First-principles data

methyl-terminated amorphous SiO₂ with residual OH (2.8 Si-CH₃ and 1.4 OH per nm²), a model of SiOCH, reaction O-H* + Mo(PhEt)2 → O-Mo(PhEt)(PhEt·H)* (Mo(PhEt)2 = bis(ethylbenzene)molybdenum), 1.45 nm² periodic slab model
functional: r2SCAN+rVV10
remark: this method missed its lab check on barriers; a lower path may exist; one patch of a glass that a learned potential made; the saddle may be that of another motion; the slab may have a lower form
activation barrier (from the adsorbed state): 1.45 eV
transition-state energy (relative to the separated reactants): 0.55 eV